DFT results

[transition-state theory on r2SCAN+rVV10] amorphous Si3N4 with 4.3 NH2 and 4.3 NH per 100 Å² of surface, reaction [C2H3O2]* + HfCp2Cl2 → Cl* + [C2H3O2]Hf(C5H5)2Cl (HfCp2Cl2 = dichlorobis(cyclopentadienyl)hafnium) at a full inhibitor layer of acetic acid (bound by AcOH + NH2* → C2H3O2* + NH3; 4.3 per nm²), 1.16 nm² supercell, gas pressure 10 Pa (remark: not checked against measurements; from a constrained structure, not a true saddle; its edge-sharing tetrahedra may be unusually reactive; one patch of a glass that a learned potential made; the slab has a lower form; with estimated vibrations): Arrhenius activation energy at 250 °C, relative to the adsorbed state = 2.50 eV, log10 of the prefactor of the reaction from the adsorbed state in s⁻¹ at 250 °C = 11.3, log10 of the rate constant from the adsorbed state in s⁻¹ at 250 °C = -12.7, log10 of the fraction of impinging molecules that react at 250 °C = -22.6
[DFT-r2SCAN] substitutional rhodium on an tungsten site in a-W50Si20N30, mean value over the sites sampled (remark: not checked against measurements; a learned potential made the glass; sites were chosen for an easy hop of the host's atom): binding energy of the solute–V_W pair at neighbouring sites (positive = bound) = 0.35 eV, ΔE_a vs W self-diffusion, vacancy hop (barrier difference − binding) = -0.95 eV
[DFT-r2SCAN] non-crystalline In–Ga–Zn oxide with [In]:[Ga]:[Zn] = 1:3:6, Zn atom (neighbours O at 1.94, 1.94, 2.00 and 2.09 Å; nearest metal Zn at 2.79 Å), pristine, quenched model 3 (remark: not checked against measurements; a learned potential made the glass): initial-state Zn 1s binding energy relative to the average for zinc in the defect-free film = 0.03 eV
[rev-vdW-DF2] the reaction MoOCl4* → MoCl4* + O* on Mo(110) precovered with 5.3 H per nm², 1.12 nm² cell (remark: this method missed its lab check on clean surfaces' barriers; the saddle has no imaginary mode on a rigid slab; the top lies below the separated reactants or products): E_a,app (from the gas-phase reactant) = -5.85 eV, transition-state destabilization relative to the clean surface, both energies referenced to the gas (positive = less stable) = 0.07 eV
[harmonic transition-state theory on optB88-vdW//rev-vdW-DF2] elementary step AlH2(N(CH3)2)* → AlH2* + N(CH3)2* over the Al/Ni-terminated NiAl(110) slab (remark: the same calculation in rev-vdW-DF2 missed its lab check on barriers): log10 of the forward rate constant in s⁻¹ at 200 °C = 1.5, log10 of the forward rate constant in s⁻¹ at 300 °C = 3.5, log10 of the forward rate constant in s⁻¹ at 400 °C = 4.8, log10 k_b (s⁻¹ per site, unit coverages) at 300 °C = 10.1, log10 of the reaction probability per gas-surface collision at 300 °C = 0.0
[DFT (LDA)] 75% Zr-substituted polar orthorhombic HfO2 (Pca21) with layer-by-layer dopant filling of adjacent cation planes normal to a, at zero stress, Zr24Hf8O64 supercell without domain walls, tensor axes: 1 long axis, 3 along P (P = 0 in fluorite) (remark: not checked against measurements): C11 = 412 GPa, C22 = 400 GPa, C33 = 380 GPa, C23 = 135 GPa, C13 = 131 GPa, C12 = 169 GPa
[PBEsol on HSE06 geometries] zincblende SiGe, Cu(Si), an ordered alloy, charge 0, spin 1/2, about Cs symmetry, nucleus: Ge with 4 Si at 2.40 to 2.41 Å, 3.95 Å from the atom with the most spin (remark: not the lowest state that a search found; not HSE06's ground state; probably depends on the cell's size; a mean over unlike nuclei or directions; sensitive to the k-mesh; rough, as it's sensitive to the k-mesh; the isotropic part lacks core polarization): isotropic ⁷³Ge hyperfine constant = -5.01 MHz, ⁷³Ge anisotropic hf coupling A_aniso (A∥ = A_iso + 2A_aniso) = -1.71 MHz
[transition-state theory on HSE06-D3(BJ)//r2SCAN+rVV10] SiO2 (amorphous, Si-CH3 surface density 4.1/nm²), reaction RuO4 → RuO4 (which only trades O with the surface, and is left with no bond to it), 1.45 nm² supercell, gas pressure 10 Pa (remark: r2SCAN+rVV10 missed its lab check on sticking probabilities; a lower path may exist; a lower, reacted state exists; may include the release of crowding strain; one patch of a glass that a learned potential made; the saddle may be that of another motion; the slab may have a lower form; with estimated vibrations): log10 of the rate constant from the adsorbed state in s⁻¹ at 250 °C = -14.0
[ωB97X-D3(BJ)] pre-reaction complex for MoO2Br2 + Si(OH)2(OSiH3)2 → MoO(OSi(OH)(OSiH3)2)(OH)Br2 in the gas phase, singlet; second reactant: a molecular model of a geminal silanol; surface modeled: silica: length of the H–O bond that is cleaved in the reaction = 0.96 angstrom, hydrogen-oxygen bond order from Mayer analysis for the bond that the reaction breaks = 0.91, Mo-O bond distance (bond that forms during the reaction) = 3.99 angstrom, Mayer bond order of the Mo–O bond formed in the reaction = 0.00, H-O bond distance (bond that forms during the reaction) = 2.29 angstrom, Mayer bond order of the H–O bond formed in the reaction = 0.00
[scalar-relativistic r2SCAN] isolated Cr⁰–Kr⁰ atom pair, different orbitals for different spins, lowest state found: net number of unpaired spins at a separation of 0.7 Å = 2, net number of unpaired spins at a separation of 0.8 Å = 0.00, net number of unpaired spins at a separation of 0.9 Å = 2, net number of unpaired spins at a separation of 1 Å = 2, net number of unpaired spins at a separation of 1.1 Å = 4, net number of unpaired spins at a separation of 1.2 Å = 4
[ωB97M-V without VV10//ωB97X-D3(BJ)] gaseous Ir(iPr-amd), name: (N,N'-diisopropylacetamidinato)iridium (remark: not checked against measurements): α_iso (static, electronic) = 24.4 Å3
[HSE06 on r2SCAN geometries] a-InGaZnO4 (low density, 4.75 g/cc), O atom (neighbours Zn at 1.90 Å (which has 4 O), In at 2.08 Å (4 O), In at 2.15 Å (5 O); 3.02 Å from the defect) at an O vacancy (charge +1; the missing O was bonded to 1 In and 2 Zn; nearest metals In at 1.9 Å, Zn at 2.4 Å, Zn at 2.7 Å, Ga at 3.2 Å and Ga at 3.4 Å) (remark: not checked against measurements; a learned potential made the glass; this form is never the stable one in HSE06): A_iso(¹⁷O) = -90.0 MHz, principal ¹⁷O hyperfine coupling constant of smallest magnitude = -76.0 MHz, principal ¹⁷O hyperfine coupling constant of intermediate magnitude = -76.0 MHz, principal ¹⁷O hyperfine coupling constant of largest magnitude = -119 MHz
[DFT-HSE06] Al2O3/GaN(0001) interface with a nearby oxygen vacancy, 3.8 Å from the N-face GaN (000-1) interface (interface 2) into the amorphous Al2O3, bonded to 4 Al (remark: one site in one model): spin-only total magnetic moment of the supercell, charge state +1 = 1 μ_B, smallest Al-Al interatomic distance across the vacant site (charge state +1) = 2.97 angstrom, maximum on-site spin moment from Hirshfeld partitioning, on Al, charge state +1 = 0.22 μ_B
[r2SCAN+rVV10] a free-standing (001) film of 6 cation layers cut from brookite (Pbca) TiO2, indexed on a 9.2 × 5.4 × 5.1 Å cell, with 2 HF taken up on each face per 50 Å² cell (remark: not checked against measurements): bond length averaged over surface fluorine atoms attached to 1 cation = 1.84 angstrom, average Bader charge of surface F bonded to 1 cation = -0.68 e, mean bond length of surface oxygen with 2 cation neighbours = 1.81 angstrom, ⟨q_Bader⟩ of surface O_2c = -1.06 e, mean bond length of surface oxygen with 3 cation neighbours = 1.98 angstrom, ⟨q_Bader⟩ of surface O_3c = -1.16 e
[ωB97X-D3(BJ)] gas-phase reaction Zn(C2H5)2 + HCOOH → Zn(C2H5)(HCOO) + C2H6: singlet TS entropy relative to isolated reactants (T = 298 K, p = 1 bar) = -170.9 J/(mol K), ZPE contribution to ΔH‡ relative to the separated reactants on the singlet surface = -7.1 kJ mol⁻¹
[r2SCAN + SOC] C14 Os2Sc (remark: not checked against measurements): total Fermi surface area, summed over both spins = 24.8 Å⁻², average carrier speed at the Fermi level = 3.00 ×10⁵ m/s, density of states at the Fermi level = 0.962 states/(eV atom)
[DFT-HSE06] hexagonal La2O3 (P-3m1), Zn(i), in the lowest-energy configuration along its migration path (remark: not checked against measurements): relaxation volume in charge state 0 = 13.2 Å3
[r2SCAN with HSE06 band edges] ZrHfO4 (P2_1), W(Hf), atomically ordered alloy, each species in equilibrium with its pure elemental phase (remark: not checked against measurements): ΔH_f (E_F = E_VBM + E_g/2) = 5.29 eV, preferred defect charge q with the electron chemical potential at mid-gap = 2 e
[DD-r2SCAN] monoclinic Ga2O3, Te(O), lowest-energy configuration for each charge state (remark: not checked against measurements): relaxation volume in charge state 0 = 23.2 Å3, strain derivative of the formation energy in charge state 0 under tensile biaxial strain in the (001) plane = -285 meV/%, slope of defect formation energy vs. axial tensile strain, uniaxial stress in the [100] direction, q = 0 = -56 meV/%
[PBEsol ΔSCF on r2SCAN geometries] amorphous Al2O3 layer between (001)-oriented TiN electrodes with an additional 5.2 oxygen atoms per square nanometre, Al atom (bonded to 5 O at 1.84 to 1.94 Å and 1 N at 2.11 Å; 2.0 Å into the amorphous Al2O3 from the electrode's outer plane) in a stack (remark: atoms' shifts narrowly missed their lab check; one small model of the interface; the stack has a lower, rebuilt form; the shift's zero is unsure by a few tenths of an eV; the frozen core made Al's shifts 12% off in test molecules): Al 2p BE shift (reference: mean peak position in amorphous Al2O3, 3–5.5 Å from the metal) = -0.09 eV, Al 2p core-level shift in the initial-state approximation with respect to the mean line in the amorphous Al2O3 between 3 and 5.5 Å from the metal = 0.39 eV, final-state part of the Al 2p CLS (vs. a-Al2O3 mean, 3–5.5 Å from the metal) = -0.48 eV
[DFT-r2SCAN] amorphous In2O3, O atom (bonded to 4 In; 2.60 Å from the defect) at interstitial H (charge -1; as H on metal; nearest metals In at 1.9 Å, In at 2.0 Å, In at 2.8 Å, In at 2.8 Å and In at 3.3 Å) (remark: such values missed their lab check; a learned potential made the glass; usually not the lowest form at this charge): ¹⁷O quadrupole coupling constant (C_Q) = -2.04 MHz, EFG tensor asymmetry = 0.67
[PBE0-D3(BJ)//ωB97X-D3(BJ)] gas-phase ion-pair formation e⁻ + Zr(MeCp)(OMe) → Zr(OMe)⁺ + MeCp⁻ + e⁻ (remark: not checked against measurements): thermodynamic threshold energy at 0 K = 8.81 eV
[PBEsol on rescaled r2SCAN geometries] Cu (Fm-3m), B(i), B2H6 and H2 partial pressures of 1 bar each, compound formation neglected (remark: the same calculation in r2SCAN missed its lab check on heats of solution): common logarithm of the equilibrium B-to-host atom ratio in solid solution at 100 °C = -16.2, common logarithm of the equilibrium B-to-host atom ratio in solid solution at 400 °C = -6.7, common logarithm of the equilibrium B-to-host atom ratio in solid solution at 800 °C = -2.2
[r2SCAN+rVV10] Si(001)-(2×1):H surface (termination intact outside the sites involved), band of the wag of GeH2 bonded to two Si (mixed with the twist of GeH2 bonded to two Si; one mode per cell) at the reacting site before the step Cl* + H* → HCl(g) (with one atom from each of two neighbouring top atoms that aren't dimerised (GeH-Cl and GeH-H); each site atom also has an outer H), 2.4 nm² per periodic cell (remark: not checked against measurements; this method's intensities are noisy on Si and Ge, and weak ones by twofold or more): I_IR per cell (E ⊥ surface) = 0.0 km/mol